DFT results

Formula, Space group, System, Method, Result
monoclinic HgSbSe2I, "C2/m, monoclinic", -, PBEsol, hole mass (harmonic mean over directions) 0.455 m_e
trigonal BiTaSrO6, "P312, trigonal", -, r2SCAN, volume 15 Å³/atom
trigonal Ti2CN, "P3m1, trigonal", -, PBEsol, volume 10 Å³/atom
MgPt4PdSb, P4/mmm, -, r2SCAN, lattice constant a 3.963 Å; lattice constant c 7.538 Å; density 14.49 g/cm³; mean distance to the nearest neighbour 2.710 Å
tetragonal RhFeZr2, "P4/mmm, tetragonal", -, MACE-MPA-0 (machine-learned potential), lowest optical phonon at the zone centre (negative if imaginary) 83.25 cm⁻¹
RuPd3Ge4, Pm, +2% biaxial strain in the (001) plane, r2SCAN, volume 16 Å³/atom
tetragonal PtMnLaGe2, "I-4m2, tetragonal", -3% equibiaxial strain in (001), PBEsol, volume 18 Å³/atom
cubic Ag3LaO4, "Pm-3n, cubic", -, HSEsol, density of states within about 0.4 eV of the Fermi level 0.271 states/eV per atom